Compound; Symmetry; System; Theory; Remark; Defect formation energy [eV]
HfZr₃N; No. 221; neutral Hf vacancy, 40 atoms per supercell, pure elements as reference; LAK; doubtful: it includes the strain energy of another functional's geometry; 1.8
SrZn₃Ga₉; No. 2; neutral Ga vacancy (12-fold site), 26 atoms per supercell, pure elements as reference; PBEsol; doubtful: a label or description may not fit the structure that was computed; 0.2
InGa₃P₃As; No. 160; neutral Ga vacancy (site 1 of 3), 32 atoms per supercell, pure elements as reference; LDA; doubtful: it includes the strain energy of another functional's geometry; 2.4
Ga₆Al₂P₃As₅; No. 6; neutral antisite P on the As sublattice (site 2 of 5), 32 atoms per supercell, pure elements as reference; r2SCAN; -; -0.2
CoAl₅; No. 140; neutral antisite Co on the Al sublattice (9-fold site), Co-rich limit, 24-atom supercell; PBEsol; -; 0.1
TaRhCu₂; No. 119; neutral Cu vacancy (site 2 of 2), 36 atoms per supercell, pure elements as reference; HSE06; doubtful: it includes the strain energy of another functional's geometry; 1.4
Be₁₇Ta₂; No. 166; neutral Be vacancy (12-fold site), Ta-rich limit, 38-atom supercell; BEEF-vdW; doubtful: it includes the strain energy of another functional's geometry; 1.5
Sn₂Si₅; No. 12; neutral Si vacancy (site 2 of 5), Sn-rich limit, 42-atom supercell; MACE-MPA-0 (machine-learned potential); -; 0.9
PbBPO₅; No. 152; neutral H interstitial defect, 24 atoms per supercell, pure elements as reference; r²SCAN+rVV10; -; 3.0
Pd8Ga2Ge; Immm; neutral Ga-on-Pd antisite (next to 2 Ga, 2 Ge and 8 Pd), 33-atom cell, from the pure elements; PBEsol; -; -0.6
Fe12B5Si; Immm; neutral B-on-Fe antisite (3-fold site), 36-atom cell, from the pure elements; r²SCAN+rVV10; doubtful: it includes the strain energy of another functional's geometry; 1.4
Mg₃S₂Se; No. 9; neutral S vacancy (site 2 of 2), 48 atoms per supercell, pure elements as reference; BLYP; doubtful: it includes the strain energy of another functional's geometry; 4.4
L12 ZrAl₃; -; neutral Zr vacancy, Al-rich limit, 32-atom supercell; MS2; doubtful: it includes the strain energy of another functional's geometry; -0.2
Co₂Al₂Ge; No. 164; neutral antisite Ge on the Al sublattice, 30 atoms per supercell, pure elements as reference; PBEsol; -; 0.2
Fe6CoPtNi4; Cm; neutral Pt-on-Ni antisite (site 3 of 4), 36-atom cell, from the pure elements; r²SCAN+rVV10; doubtful: it includes the strain energy of another functional's geometry; -0.6
SnSSe; No. 5; neutral Sn vacancy, 36 atoms per supercell, pure elements as reference; HSE06; doubtful: it includes the strain energy of another functional's geometry; 2.4